Computed values

[r2SCAN+SOC] ZrTiN in C2/m, (001) surface, 14.8 Å film: density of states within about 0.2 eV of the Fermi energy = 0.818 states/eV per atom
[v2-sregTM] BaPdAlSi2 in I-4m2, (100) surface, 8.6 Å film: density of states within about 0.2 eV of the Fermi energy = 0.401 states/eV per atom
[DFT (PBEsol)] trigonal Ni3CoRu2 (11-20) surface in P3m1, trigonal, 5.2 Å thick layer: density of states within about 0.2 eV of the Fermi energy = 1.720 states/eV per atom, spin polarization P close to the Fermi level = -45.06 %, maximum local spin moment = 1.823 μ_B
[HSE06 hybrid DFT] Nb2CuCS2 in P3m1: density of states within about 0.2 eV of the Fermi energy = 0.199 states/eV per atom
[DFT (PBEsol)] monoclinic Mo3Tb2Si4 (010) surface in P21/c, monoclinic, 6.8 Å thick layer: density of states within about 0.2 eV of the Fermi energy = 2.182 states/eV per atom, spin polarization P close to the Fermi level = -68.33 %, maximum local spin moment = 6.004 μ_B
[DFT (PBEsol)] rhombohedral Mo2W2Ta in R-3m, rhombohedral: density of states within about 0.2 eV of the Fermi energy = 0.426 states/eV per atom
[r2SCAN meta-GGA] orthorhombic Mo6Ti (010) surface in Fmmm, orthorhombic, 11.1 Å thick layer: density of states within about 0.2 eV of the Fermi energy = 0.808 states/eV per atom
[EV93] hexagonal NiRu3 (11-20) surface in P-6m2, hexagonal, 6.7 Å thick layer: density of states within about 0.2 eV of the Fermi energy = 1.459 states/eV per atom